First-principles data

formula & case & theory & remark & result \\
\hline
initially clean Al(110) with 6.7 Cl atoms added per nm² & recoil ejection of Al from the surface, outward kick perpendicular to the surface on the Al atom (7 Al-Al plus 2 Al-Cl surface bonds, 2.08 Å below the top atom), 0.90 nm² supercell at 0 K, one trajectory after 8.192 eV recoil & r2SCAN molecular dynamics & - & angle of its flight from the normal (as the AlCl2 comes clear) 0 degrees; kinetic energy of its lateral motion (as the AlCl2 comes clear) 0.00 eV; kinetic energy of its rotation and vibration (as the AlCl2 comes clear) 1.03 eV; kinetic energy of the slab (as the AlCl2 comes clear) 0.63 eV; largest displacement in the slab (as the AlCl2 comes clear) 0.67 Å \\
rearranged form of bare monoclinic HfO2(001), then modified (O replaced by 2 Br: 2.8 per nm²) & recoil ejection of HfBr from the surface, kick along the outward normal to the group HfBr as a whole, which has 3 Hf-O and 1 Hf-Br bonds to the surface and whose Hf lies 2.47 Å below the highest atom, 1.06 nm² cell at 0 K, one trajectory after a recoil of 15.04 eV & r2SCAN molecular dynamics & may be off, as the trajectory didn't conserve energy well & angle of its flight from the normal (as the HfBr2O comes clear) 34 degrees; kinetic energy of its lateral motion (as the HfBr2O comes clear) 0.56 eV; kinetic energy of its rotation and vibration (as the HfBr2O comes clear) 0.96 eV; kinetic energy of the slab (as the HfBr2O comes clear) 1.81 eV; largest displacement in the slab (as the HfBr2O comes clear) 0.68 Å \\
reconstructed β-Si$_{3}$N$_{4}$(0001) surface, free of adsorbates & recoil ejection of Si from the surface, PKA: Si, 3 Si-N bonds to the surface, depth 0.66 Å below the highest atom, recoil energy 22.33 eV at polar angle 50° from the outward normal, random unblocked azimuth, 1.50 nm² cell, 0 K, single MD trajectory & r2SCAN molecular dynamics & - & angle of its flight from the normal (as the SiN comes clear) 60 degrees; kinetic energy of its lateral motion (as the SiN comes clear) 2.35 eV; kinetic energy of its rotation and vibration (as the SiN comes clear) 0.61 eV; kinetic energy of the slab (as the SiN comes clear) 3.49 eV; largest displacement in the slab (as the SiN comes clear) 0.94 Å \\